Simulation summary

When a Sb atom occupying a Ti lattice site (Sb_Ti) in Ti₄O₅ (I4/m) (1/16 substitution) is calculated with PBEsol, the density of states N(E) averaged over approximately EF ± 0.4 eV is 0.455 states/eV per atom.
When an As atom occupying a Bi lattice site (As_Bi) (site 1 of 2) in monoclinic barium bismuthate (C2/m) (12.5% As-doped) is calculated with PBEsol, the density of states N(E) averaged over approximately EF ± 0.4 eV is 0.046 states/eV per atom.
We ran MS0 on Ni substituting for Co in Rh7Co (Fm-3m) (1 in 4) (remark: not the ground state) and found that its density of states N(E) averaged over approximately EF ± 0.4 eV is 1.065 states/eV per atom, its spin polarization near the Fermi level is 3.55 %, its net μ_spin per cell is 11.34 Bohr magnetons and its largest local spin magnetic moment μ_spin is 2.267 Bohr magnetons.
When Pd14ZnAl (P4/mmm) is calculated with WC, the density of states N(E) averaged over approximately EF ± 0.4 eV is 1.118 states/eV per atom.
We ran r2SCAN+SOC on MgLaCu₂Si₂ (C2/m) and found that its density of states N(E) averaged over approximately EF ± 0.4 eV is 0.340 states/eV per atom.
When ZrTi₂VN₄ (F222) is calculated with MS-PBEl, the density of states N(E) averaged over approximately EF ± 0.4 eV is 0.383 states/eV per atom and the largest local spin magnetic moment μ_spin is 1.893 Bohr magnetons.
When a Cu atom occupying a Pt lattice site (Cu_Pt) in PtNi₅Ga₂ (I4/mmm) (1/4 substitution) is calculated with r2SCAN, the density of states N(E) averaged over approximately EF ± 0.4 eV is 0.632 states/eV per atom, the spin polarization near the Fermi level is -51.09 %, the net μ_spin per cell is 7.06 Bohr magnetons and the largest local spin magnetic moment μ_spin is 0.457 Bohr magnetons.
When Pd substituting for Au (site 2 of 2) in ScRhAu2 (I-4m2) (1 in 16) is calculated with r2SCAN, the density of states N(E) averaged over approximately EF ± 0.4 eV is 0.465 states/eV per atom.
We ran SOGGA on a Cd atom occupying a Zn lattice site (Cd_Zn) (10-fold site) in ZrCu₂Zn₁₀ (P-1) (1/20 substitution) and found that its density of states N(E) averaged over approximately EF ± 0.4 eV is 0.299 states/eV per atom.
We ran r2SCAN on an As atom occupying a Ge lattice site (As_Ge) in Sc₅Ge₂Te₂ (Cmce) (1/8 substitution) and found that its density of states N(E) averaged over approximately EF ± 0.4 eV is 0.795 states/eV per atom.
We ran HSE03+SOC on neutral N in an interstitial position (Nᵢ) in Sc₃Zr (C2/m) (32-atom supercell) and found that its density of states N(E) averaged over approximately EF ± 0.4 eV is 1.248 states/eV per atom.
We ran vdW-DF3-opt2 on Ti₃ZnO (Cmcm) and found that its density of states N(E) averaged over approximately EF ± 0.4 eV is 0.750 states/eV per atom.
When Tl₂CuNiF₆ (P4/mmm) is calculated with HSE06 (remark: not the ground state; doubtful: it relaxed to a cell whose proportions differ from the given one's by over 8%), the density of states N(E) averaged over approximately EF ± 0.4 eV is 0.001 states/eV per atom and the largest local spin magnetic moment μ_spin is 1.813 Bohr magnetons.
When a Pb atom occupying an In lattice site (Pb_In) in ordered Mg₂.₅Zn₀.₅In (C2/m) (1/8 substitution) is calculated with SCAN+rVV10, the density of states N(E) averaged over approximately EF ± 0.4 eV is 0.362 states/eV per atom.
We ran r2SCAN+rVV10 on Co3ZnC (R-3m) and found that its density of states N(E) averaged over approximately EF ± 0.4 eV is 0.730 states/eV per atom, its spin polarization near the Fermi level is -59.75 % and its largest local spin magnetic moment μ_spin is 1.504 Bohr magnetons.
When Sr₄Cu₄SbAs₃ (I4mm) is calculated with PBEsol, the density of states N(E) averaged over approximately EF ± 0.4 eV is 0.150 states/eV per atom and the formation energy referenced to the P4/nmm phases of SrCuAs and SrCuSb is 8.151 meV atom⁻¹.
When Ti5C3Si2 (R-3m) is calculated with PBEsol, the density of states N(E) averaged over approximately EF ± 0.4 eV is 0.323 states/eV per atom.
When Ca₃Ga₅ (P2₁/m) is calculated with r2SCAN+SOC, the density of states N(E) averaged over approximately EF ± 0.4 eV is 0.269 states/eV per atom.
We ran PBEsol on Au6In2Bi3Sb (Pm) and found that its density of states N(E) averaged over approximately EF ± 0.4 eV is 0.361 states/eV per atom and its formation energy referenced to the Cmcm phases of Au₃InBi₂ and Au₃InSb₂ is -0.898 meV atom⁻¹.
When a Zn atom occupying an Al lattice site (Zn_Al) (site 1 of 3) in Y₂Au₃Al₄Sn (C222) (1/12 substitution) is calculated with BEEF-vdW, the density of states N(E) averaged over approximately EF ± 0.4 eV is 0.348 states/eV per atom.
When the neutral Sr vacancy (V_Sr) in Sr₂CaZn₉ (C2/m) (36-atom supercell) is calculated with AM05, the density of states N(E) averaged over approximately EF ± 0.4 eV is 0.473 states/eV per atom.
When a Se atom occupying a Te lattice site (Se_Te) (3-fold site) in delta-Sb₂Te (8.33% Se-doped) is calculated with rVV10 (remark: doubtful), the density of states N(E) averaged over approximately EF ± 0.4 eV is 0.167 states/eV per atom.
We ran HSE06 on the neutral Ti vacancy (V_Ti) (next to 8 Al and 4 Ti) in Ti₅TaAl₆ (Cmmm) (36-atom supercell) and found that its density of states N(E) averaged over approximately EF ± 0.4 eV is 0.529 states/eV per atom.
We ran rMS-RPBEl on a Zr atom occupying a Hf lattice site (Zr_Hf) in HfCuAl₂ (P4/mmm) (1/8 substitution) and found that its density of states N(E) averaged over approximately EF ± 0.4 eV is 0.373 states/eV per atom.